DFT results

## WC-type vanadium carbide
HSE06 results
density of states within about 0.4 eV of the Fermi level: 0.202 states/eV per atom
spin polarisation near the Fermi level: 20.51 %
largest spin moment on one atom: 0.911 μB

## La₂Co₂Si in R3̄m, neutral La self-interstitial (Laᵢ), supercell of 35 atoms
r2SCAN results
density of states within about 0.4 eV of the Fermi level: 0.941 states/eV per atom

## Ca2In8Sn in Cmmm, Sc substituting for Ca, 1 in 6
HISS results
density of states within about 0.4 eV of the Fermi level: 0.414 states/eV per atom

## Ba₂Mg₄Sn₃Sb in P4̄m2, substitutional Bi impurity at the Sb site (BiSb), sublattice concentration 1/4
HSE12 results
remark: doubtful
density of states within about 0.4 eV of the Fermi level: 0.179 states/eV per atom